DFT results

Hf3Ni4Sb4 [I-42m] / r²SCAN / bulk modulus: 122 GPa
MgRuZn4 [Immm] / r²SCAN / bulk modulus: 119 GPa
Cs2CoO3 [Cmce] / r²SCAN+U / bulk modulus: 32 GPa
BaCuSbTe3 [P21/m] / r²SCAN+rVV10 / bulk modulus: 36 GPa
Ca2YAu3 [Cmmm] / r²SCAN / bulk modulus: 66 GPa
C7H11NO3S [Cc] / r²SCAN+rVV10 / bulk modulus: 15 GPa
BaCo(SeO3)2 [C2/c] / r²SCAN+U / bulk modulus: 44 GPa
ilmenite-type ZnGeO3 [R-3] / r²SCAN / bulk modulus: 195 GPa